an O vacancy in a sandwich of amorphous HfO₂ between TiN(001) electrodes (in a-HfO₂, 7.2 Å from the outermost atomic plane of the electrode at interface 2, coordinated by 3 Hf, 8.6×10¹³ cm⁻²) was studied in HSE06 hybrid DFT (remark: one site in one model; only metastable here; includes a wider rearrangement of the stack; not checked against measurements), where its E_form (EF = electrode Fermi level, μ referenced to molecular O₂) equals 6.04 eV, its O scavenging energy, site to electrode interstitial (negative if favorable) equals 7.70 eV, its reaction energy for O scavenging from this site by an existing N vacancy in the electrode (negative = exothermic) equals 2.02 eV and its segregation energy of this site's O to the nearer interface (negative = segregation favored) equals 1.57 eV.